Calculated properties

## Mg₄RhPtIn₂ [P-6m2]
r2SCAN meta-GGA results
field gradient Vzz (Pt): 2.47 ×10²¹ V/m²
field gradient's asymmetry (Pt): 0.00

## Ti₃O₃N₂ [Cm], point defect Hᵢ
r2SCAN with HSE06 band edges results
unpaired electrons (charge +1): 0.00
unpaired electrons (charge 0): 1
unpaired electrons (charge -1): 0.00

## TlPt₂Se₃ [P-3m1], point defect Va_{Se}
HSE06 hybrid DFT results
transition level above valence band (0/-1): 0.71 eV
transition level below conduction band (0/-1): 0.28 eV
transition level above valence band (-1/-2): 0.92 eV
transition level below conduction band (-1/-2): 0.07 eV

## Zn₂GaO₂N [Cmc2₁], point defect S_{N}, in equilibrium with the phases into which the crystal would decompose
r2SCAN with HSE06 band edges results
remark: further charges may be stable
formation energy with Fermi level at valence band top (charge +1): -1.04 eV
formation energy with Fermi level at valence band top (charge 0): 1.56 eV

## Y₅Cu₂Au [I4/mcm]
r2SCAN meta-GGA results
quadrupole coupling size (Au): 61.8 MHz
highest NQR line (Au): 30.9 MHz

## YAl₇N₈ [Cm]
r2SCAN meta-GGA results
largest Pockels coefficient: 1.21 pm/V
largest n3r: 12.4 pm/V
largest n3r over the permittivity along the field: 1.22 pm/V

## UNiSi [Pnma]
r2SCAN meta-GGA results
nearest neighbours (Ni–Si): 2.39 Å
nearest neighbours (U–Ni): 2.82 Å

## Sb₂Te₃ [C2/m], holes
HSE06+SOC results
highest power factor over relaxation time (900 K): 40 ×10¹⁰ W/(m K² s)

## NbCrIr₆ [P-6m2]
r2SCAN meta-GGA results
Curie Weiss temperature: 166 K
fastest magnon speed: 40 km/s

## Os3Hf on amorphous SiO2
r2SCAN meta-GGA results
remark: a learned potential made the glass
unrelaxed work of separation: 1.706 J/m²

## BeCN₂ [Cm]
r2SCAN+rVV10 and r2SCAN results
electron polaron mass: 1.6 m_e

## Y6IO12 [R-3]
r2SCAN meta-GGA results
energy of formation: -3.17 eV per atom

## MgNb₄O₁₀ [P1]
r2SCAN meta-GGA results
rms displacement at 298 K (O, a): 0.076 Å
rms displacement at 298 K (O, b): 0.077 Å
rms displacement at 298 K (O, c): 0.078 Å

## Mg2HfO4 [C2/m], F on O's site, site 4i at 0.16 0 0.32, in the growth that favours it most
r2SCAN with HSE06 band edges results
remark: further charges may be stable
formation energy with Fermi level at valence band top (charge 0): 1.02 eV

## Hf₃Zr₃FeAl₂ [P-62m]
r2SCAN+SOC results
orbital moments (spins along c, Zr): -0.004 μB
orbital moments (spins along c, Fe): 0.032 μB
orbital moments (spins along [120], Hf): -0.009 μB

## V₂CrRu₃ [Cmmm]
r2SCAN+SOC results
orbital moments (spins along a, Cr): -0.004 μB
orbital moments (spins along c, Cr): 0.009 μB

## Cs₂HfF₆ [P-3m1], point defect Nb_{Hf}, in the growth that favours it most
r2SCAN with HSE06 band edges results
formation energy with Fermi level in mid gap: -1.05 eV

## Ge₂TeSe [Pm]
r2SCAN+rVV10 results
field gradient Vzz (Te): -2.48 ×10²¹ V/m²
field gradient's asymmetry (Te): 0.87

## Nb₄FeBi₂ [I4/mcm]
r2SCAN meta-GGA results
Neel temperature: 293 K
mean field temperature: 377 K
Curie Weiss temperature: -11 K
magnon bandwidth: 109 meV
fastest magnon speed: 29 km/s
slowest magnon speed: 21 km/s

## Al₃BN₄ [Cm]
r2SCAN meta-GGA results
powder d: 1.45 pm/V
largest d with pump and harmonic polarised alike: 2.43 pm/V
Miller ratio: 0.034 pm/V

## Ag₄Au₂Sn₃ [C2/m]
r2SCAN meta-GGA results
field gradient Vzz (Au): 12.7 ×10²¹ V/m²
field gradient's asymmetry (Au): 0.05
quadrupole coupling size (Au): 168 MHz
highest NQR line (Au): 83.8 MHz

## YbGa₅ [I4/mmm], electrons
r2SCAN+SOC results
remark: The undoped crystal's own electrons and holes change the coefficient by 10 μV/K or more up to 10²¹ per cm³ at 300 K, up to 10²¹ at 600 K and up to 10²¹ at 900 K, and the second set's often at heavier doping and lower temperature too. Those values hang on the overlap, and on giving electrons and holes the same relaxation time. r2SCAN can close a real gap
highest power factor over relaxation time (600 K): 34 ×10¹⁰ W/(m K² s)
highest power factor over relaxation time (900 K): 32 ×10¹⁰ W/(m K² s)

## BaCaAl₂ [C2/m]
r2SCAN meta-GGA results
net moment: 0.00 μB per atom

## FeRhSn₄ [I422]
r2SCAN+SOC results
orbital moments (spins along [1 −1 0], Fe): 0.065 μB
orbital moments (spins along [1 −1 0], Rh): 0.008 μB

## IrSb₂ [P2₁/c], point defect O_{Sb}, site 4e at 0.16 0.64 0.32
DD-RSH-CAM results
transition level above valence band (0/-1): 0.00 eV
transition level below conduction band (0/-1): 0.54 eV

## Ni₂IrGa [P4/mmm]
r2SCAN+SOC results
orbital moments (spins along c, Ni): 0.028 μB
orbital moments (spins along a, Ni): 0.010 μB
orbital moments (spins along a, Ir): 0.022 μB

## BaHf2O5 [C2/m], Mn on Hf's site, site 4i at 0.46 0 0.29, in the growth that favours it most
r2SCAN with HSE06 band edges results
remark: further charges may be stable
formation energy with Fermi level in mid gap: 0.76 eV

## KHg(BC₃N₃)(CN) [P2₁/c]
r2SCAN meta-GGA results
quadrupole coupling size (Hg): 891 MHz
highest NQR line (Hg): 446 MHz
field gradient Vzz (B): -0.25 ×10²¹ V/m²
field gradient's asymmetry (B): 0.24
quadrupole coupling size (B): 0.247 MHz
highest NQR line (B): 0.125 MHz

## Ni2Pt3Cu [P4/mmm]
r2SCAN+SOC results
orbital moments (spins along c, Ni): 0.051 μB
orbital moments (spins along c, Cu): -0.006 μB
orbital moments (spins along a, Ni): 0.011 μB
orbital moments (spins along a, Cu): -0.010 μB

## ZnMn₃N₂ [P6₃/mmc]
r2SCAN+SOC results
magnetic anisotropy constant: 0.19 MJ/m³
magnetic anisotropy energy: 0.026 meV per magnetic atom

## Hf₃Ir₅B₂ [P4/mbm], electrons
r2SCAN+SOC results
remark: The undoped crystal's own electrons and holes change the coefficient by 10 μV/K or more up to 10²¹ per cm³ at 300 K, up to 10²¹ at 600 K and up to 10²¹ at 900 K, and the second set's often at heavier doping and lower temperature too. Those values hang on the overlap, and on giving electrons and holes the same relaxation time. r2SCAN can close a real gap. HSE06 gives these bands no gap
Seebeck coefficient at 600 K (doping 1e+21 per cm³): -2 μV/K

## Bi₄Si₃O₁₂(100)/SiO₂(001) (P4₁2₁2) stack
r2SCAN+rVV10 results
work of separation: 1.84 J/m²
interface dipole: -1.89 eV